{"formula": "silanol-terminated alpha-cristobalite SiO2 (101) surface, 4.9 OH nm⁻², all single silanols", "case": "etch step (*O)3SiF + HF(g) + HF(g) → (*O)2SiF2 + *OH + HF(g) (HF breaking the Si-O back bond, with a second HF as the proton's relay), periodic surface cell, 1.63 nm² in area", "xc": "ωB97M-V//r²SCAN+rVV10", "remark": "not checked against measurements; a better way to the gas may need less", "desorption energy of the gaseous product [eV]": 0.37}